DFT results

Task: estimate the CCSD(T)//ωB97X-D3(BJ) result for the gas-phase ion-pair formation e⁻ + TiCl(OMe) → TiCl⁺ + OCH3⁻ + e⁻ (remark: not checked against measurements).
Answer: thermodynamic energy threshold E_thr at 0 K 10.57 eV

Q: What does PBE0-D3(BJ)//ωB97X-D3(BJ) give for the gas-phase dissociative ionization e⁻ + PhSH → Ph⁺ + SH + 2 e⁻ (parent molecule: benzenethiol) (remark: not checked against measurements)?
A: The thermodynamic energy threshold E_thr at 0 K is 11.93 eV.

Task: estimate the ωB97M-V//ωB97X-D3(BJ) result for gaseous Zn(iPr) (name: isopropylzinc).
Answer: Zn 4s weight in the hole orbital created by vertical ionization 44 %, C 2p weight in the hole orbital created by vertical ionization 32 %, C 2s weight in the hole orbital created by vertical ionization 5 %, H 1s weight in the hole orbital created by vertical ionization 5 %, contribution from outside the free atoms' occupied shells to the orbital emptied by vertical ionisation 12 % and r_rms (ionized orbital, vertical ionization) 2.1 Å

Task: estimate the transition-state theory on optB88-vdW//r²SCAN+rVV10 result for the reaction AcOH → OAc* + H* (by O-H scission; AcOH = acetic acid) on bare copper(111) (0.88 nm² supercell, gas pressure 10 Pa) (remark: r2SCAN+rVV10 missed its lab check on sticking probabilities).
Answer: Arrhenius activation energy for reaction from the adsorbed state (250 °C) 0.55 eV, log k (base 10, k in s⁻¹) for the surface reaction from the adsorbed state at 250 °C 7.8, base-10 logarithm of the reverse rate coefficient in s⁻¹ at 250 °C 4.9 and log10 of the reactive sticking coefficient at 250 °C -4.1

Task: estimate the ωB97M-V//ωB97X-D3(BJ) result for gaseous InH2Ph (name: dihydrido(phenyl)indium).
Answer: In 5p component of the MO hosting the attached electron after geometry relaxation of the anion 67 %, In 5s component of the MO hosting the attached electron after geometry relaxation of the anion 14 %, H 1s component of the MO hosting the attached electron after geometry relaxation of the anion 7 %, C 2p component of the MO hosting the attached electron after geometry relaxation of the anion 7 % and √⟨r²⟩ of the excess-electron orbital at the anion's equilibrium structure 2.3 Å

Task: estimate the r²SCAN+rVV10 result for aniline adsorbed on Si(111), with one H on each top Si atom (adsorbed without dissociation, 0.87/nm²) (remark: not checked against measurements).
Answer: electronic adsorption energy ΔE_ads, exothermic negative -0.40 eV

Task: estimate the rev-vdW-DF2 result for the transition state for diffusion of N into the Al/Ni-terminated NiAl(110) surface (1.4 N atoms/nm², between its most stable site up to 2.15 Å deep and that 2.15 to 4.3 Å deep).
Answer: maximum relaxation distance of any host atom 0.35 Å and host strain energy E_strain 1.01 eV

Q: What does DFT-r2SCAN give for an O atom (neighbours Zn at 2.04 Å (which has 4 O), In at 2.11 Å (4 O), In at 2.16 Å (5 O), In at 2.22 Å (6 O); 3.15 Å from the defect) at an O vacancy (charge +1; the missing O was bonded to 1 In and 2 Ga; nearest metals Ga at 2.2 Å, In at 2.3 Å, Ga at 2.9 Å, In at 2.9 Å and Zn at 3.6 Å) in a-InGaZnO₄ (remark: not checked against measurements; a learned potential made the glass; this form is never the stable one in HSE06)?
A: The isotropic ¹⁷O hyperfine constant a_iso is -43.6 MHz, the smallest-magnitude principal value of the ¹⁷O hyperfine tensor is -33.0 MHz, the ¹⁷O hyperfine principal value (intermediate in magnitude) is -33.2 MHz and the largest-magnitude principal component of the oxygen-17 hyperfine interaction is -64.5 MHz.

Q: What does DFT-r2SCAN give for a Si dangling bond (backed by two Ge and one O) with added OH near the interface of HfO2/SiO2 on Si0.75Ge0.25(001) strained to Si (interface 4: lower (001) face of Si₀.₇₅Ge₀.₂₅ abutting SiO₂, 0.4 Å into Si₀.₇₅Ge₀.₂₅) (remark: one site in one model; this method missed its lab check)?
A: The O-H bond distance, charge state 0 is 0.967 Å, the ν̃_harm(O-H), charge state 0 is 3692 cm-1, the anharmonic O–H stretching frequency, charge state 0 is 3483 cm-1, the harmonic O–D stretching frequency, charge state 0 is 2688 cm-1 and the anharmonic fundamental O–²H stretch wavenumber, charge state 0 is 2577 cm-1.

Task: estimate the PBEsol + Boltzmann transport with a constant relaxation time result for La3Pt4 [R-3] (r2SCAN structure) (remark: the same calculation in r2SCAN missed its lab check on Hall coefficients for a constant mean free path; the mean Hall coefficient's sign depends on the scattering that is assumed).
Answer: weak-field ordinary Hall coefficient at 295 K with the magnetic field along the a axis 1.81 ×10⁻¹⁰ m³/C, RH (ordinary, B → 0, B ∥ c, T = 295 K, negative if electron-like) 10.7 ×10⁻¹⁰ m³/C and direction-averaged initial slope dρ_H/dB of the ordinary Hall resistivity at 295 K (negative if electron-like) 4.76 ×10⁻¹⁰ m³/C

Task: estimate the a mean-field microkinetic model on optB88-vdW//rev-vdW-DF2 (worse than guessing on published processes) result for rhodium thermal ALD on the Rh(111) surface by alternating Rh(acac)(CO)₂ and N₂O pulses (doses: 10 Pa for 2 s then 100 Pa for 10 s, with 5 s purges, acac: acetylacetonate) (remark: this model missed its lab check; the model has no sink for the precursor's carbon, so any that stays limits growth; unlimited, CVD-like growth from an endless supply of gas, with solid C favoured).
Answer: net Rh deposition per ALD cycle at 300 °C 26 atoms/nm² and net Rh deposition per ALD cycle at 400 °C 510 atoms/nm²

Q: What does HSE06-D3(BJ)//r²SCAN+rVV10 give for the reaction Hf(NO3)4 → Hf(NO3)3* + NO3* on amorphous WO₃ with an OH density of 4.1 nm⁻², as a model of native W oxide (A = 1.46 nm² per cell) (remark: not checked against measurements; one patch of a glass that a learned potential made)?
A: The reaction energy with the products still adsorbed and the surface annealed, referenced to the separated reactants is -1.01 eV.

Task: estimate the r²SCAN+rVV10 result for the reaction B-N + H2 → B-H + H-N of one molecule with one B-N bond in a-BN (sp²) (encounter complex before reaction at one 1.48 Å bond selected for a low-lying TS, attacked B centre with 3 N ligands, departing N linked to 3 B at 102° and 143° to that bond) (remark: the glass is a bond-switching model).
Answer: B(attacked)–N(leaving) distance 1.48 Å, separation between the B under attack and the incoming molecule's attacking H 4.46 Å, H–H separation between the attacking and transferring atoms of the molecule 0.75 Å and leaving N–transferred H separation 5.70 Å

Q: What does BEEF-vdW on rescaled rev-vdW-DF2 geometries give for one Cl-for-Si substitution 4.2 Å deep in TaSi₂(10-12) with Si termination (remark: the same calculation in rev-vdW-DF2 missed its lab check on pure metals)?
A: The Cl-for-Si substitutional energy with μ(Cl) = E(HCl, gas) − ½E(H₂, gas) and μ(Si) = E(solid Si) per atom is 3.63 eV.

Task: estimate the r²SCAN on r²SCAN+rVV10 geometries result for one N2 molecule in densified vitreous SiO₂ (bottleneck geometry for a single cell: centre to nearest atom of the empty glass 1.95 Å, ring composition 8 Si and 8 O, shortest guest–glass separation N···O 2.39 Å) (remark: not checked against measurements; the glass is a bond-switching model).
Answer: permeation energy barrier ΔE_perm (top of the easiest pathway through the glass, with the free gas as zero) 1.56 eV and overall diffusion barrier along the optimal minimum-energy path (MEP) through the glass, referenced to the lowest-energy site 1.58 eV

Task: estimate the r²SCAN-D4/SMD//B3LYP-D4 with 12 explicit outer waters result for the aqueous equilibrium [Si(C6H4O2)(OH)3]⁻ + C6H6O2 ⇌ [Si(C6H4O2)2(OH)]⁻ + 2 H2O (ligand, in any protonation state: catecholate) (remark: not checked against measurements, and ωB97M-V/SMD's mean absolute error on binding constants is 1.8 log units).
Answer: log10 equilibrium constant (25 °C) 2.3

Task: estimate the RPBE//PBE0-D3(BJ) result for the gas-phase reaction Ru3(CO)12 → 3 Ru(CO)4 (remark: not checked against measurements).
Answer: ΔHd at 298 K (dissociation) 195.6 kJ mol⁻¹

Q: What does B3LYP-D4/C-PCM give for Ge-H bond cleavage in Ge(SiH₃)F₂-H (a cluster model of SiGe) by F⁻ in aqueous solution (extra explicit waters: 3, etchant: 1 M, mechanism: associative) (remark: this method missed its lab check; ωB97M-V's barriers for Ge and SiGe are far above those from measured etch rates)?
A: The Gibbs free energy increase at 25 °C between the two points that define the ωB97M-V barrier is 148.3 kJ mol⁻¹.

Task: estimate the r²SCAN-D4/SMD//B3LYP-D4 result for the cleavage of the Ge–O bond by H₂O₂ (O–O bond retained) in water for the GeCl₃-OGeH₃ cluster model of GeO₂ (extra explicit waters: 3, etchant: 1 M, mechanism: associative) (remark: this method missed its lab check).
Answer: Gibbs free energy of the product complex relative to the separated reactants at 25 °C 24.5 kJ mol⁻¹

Q: What does PBEsol on r²SCAN+rVV10 geometries give for a slab model of the orthorhombic Pca21 HfO₂ (010) surface (free-standing, 2 cation layers) (polar c axis, coverage of 2 H₂O per 26 Å² on each face) (remark: the same calculation in r2SCAN+rVV10 missed its lab check)?
A: The E_surf (mean of both faces, relative to the crystal and free H2O at 0 K) is -0.15 J/m² and the integral adsorption energy per H₂O, starting from the uncovered film (negative for exothermic uptake) is -1.596 eV.

Q: What does rev-vdW-DF2 give for the reaction Mo(N(CH3)2)2* → Mo(N(CH3)2)* + N(CH3)2* on Si-terminated Mo3Si(110)?
A: The Mo-N bond length in the transition state (breaking bond) is 3.13 Å, the modulus of the imaginary harmonic frequency of the transition structure on a rigid slab is 120 cm-1, the net QTAIM charge on the adsorbate in the transition state is -0.39 e and the zero-point energy correction to the forward activation energy is -0.05 eV.

Q: What does DFT-r2SCAN give for wurtzite-type AlN with lutetium substituted on 33.3% of the cation sites ((0001) film, -3% biaxial strain, one Al₃₂Lu₁₆N₄₈ SQS) (remark: the same calculation in r2SCAN+rVV10 missed its lab check)?
A: The electromechanical coupling coefficient k_t² is 5.3 %.

Q: What does r²SCAN on PBEsol geometries give for amorphous TiSi₂ (a-TiSi₂) (from a melt-quench simulation) (remark: a learned potential made the glass)?
A: The approximate Ti share of the PDOS at EF is 82 % and the approximate Si share of the PDOS at EF is 18 %.

Task: estimate the DFT-r2SCAN result for an O atom (bonded to 2 Ga and 2 Zn; 3.75 Å from the defect) at interstitial H (charge -1; as a hydroxyl; nearest metals In at 2.6 Å, In at 2.7 Å, In at 2.8 Å, In at 2.8 Å and Zn at 3.1 Å) in amorphous In-Ga-Zn oxide (In:Ga:Zn = 4:2:3) (remark: not checked against measurements; a learned potential made the glass; it may ionize in a larger cell; metals trap two of the electrons, and in HSE06 such forms are almost never as stable as charge +1; includes a lasting rearrangement of the glass; without the cell's charged background, about 0.2 eV higher per unit of positive charge; with the core hole its sign may differ).
Answer: initial-state O 1s core-level binding energy shift relative to the O average in the defect-free film 0.54 eV and defect-induced initial-state shift in the O 1s binding energy of the same atom -0.10 eV